- PbRuP2 [R3m, no. 160]: PBE calculated energy band gap 0.00 eV
- WMoO6 [Cmcm, no. 63]: LDA calculated energy band gap 0.24 eV
- Si6GeC5 [P31m, no. 157], -2% biaxial strain in the (0001) plane: AM05 calculated energy band gap 1.15 eV
- CaSrHf2O6 [Amm2, no. 38]: HSE06@PBE calculated energy band gap 5.52 eV
- PdCo3 [R-3m, no. 166], -2.25% biaxial strain in the (0001) plane: rSCAN calculated energy band gap 0.00 eV
- MgZn5O6 [Cm, no. 8]: HSE06@PBE calculated energy band gap 2.81 eV
- TlCuTiN2 [P-4m2, no. 115]: RPBE calculated energy band gap 0.00 eV
- Ti3Hg [Pm-3m, no. 221]: PBE calculated energy band gap 0.00 eV
- tetragonal BaO2, +2% biaxial strain in the (110) plane: GW (G0W0@PBE) calculated energy band gap 4.05 eV
- NiVSe4 [Cmmm], at 5 GPa: LDA calculated energy band gap 0.00 eV
- GeSi4C5 [P3m1, no. 156]: r2SCAN calculated energy band gap 1.80 eV
- WZ AlAs: HSE06 calculated energy band gap 2.38 eV; vs measured: AlAs (F-43m): band gap = 2.16 eV (298 K)
- YAg3 [Fm-3m, no. 225], on the lattice of YCd3: r2SCAN+rVV10 calculated energy band gap 0.00 eV
- In2S3 [R-3c, no. 167], +3% biaxial strain in the (11-20) plane: GW (G0W0@PBEsol) calculated energy band gap 0.82 eV; vs measured: unstrained In2S3 (β, I41/amd): band gap = 2.0 eV (direct)
- HgNb2 [P6_3/mmc, no. 194], on the lattice of MgNb2: PBEsol calculated energy band gap 0.00 eV
- Zn2SSe [P3m1], at 1 GPa: HSE06 calculated energy band gap 2.79 eV
- BaZrPI [R3m]: revTPSS calculated energy band gap 0.00 eV
- rutile IrO2: HSE06 calculated energy band gap 0.00 eV; vs measured: band gap = 0 eV (rutile, metallic, no gap)
- In6PAs2Sb3 [Cm], +1% biaxial strain in the (100) plane, other dimensions held: r2SCAN calculated energy band gap 0.00 eV
- ZrTaPdZn [P4mm]: PBEsol calculated energy band gap 0.00 eV
- KBiHf2O6 [Amm2], +2.4% biaxial strain in the (001) plane: PBE+SOC calculated energy band gap 2.75 eV
- SnZnO2 [Cm, no. 8], at 12 GPa: AM05+U calculated energy band gap 0.79 eV
- La2O3 [P-3m1, no. 164]: HSE06@PBE calculated energy band gap 5.69 eV; vs measured: band gap = 6.0 eV (approximate)
- ReNbTe4 [P3m1, no. 156], at 6 GPa: r2SCAN+rVV10 calculated energy band gap 0.00 eV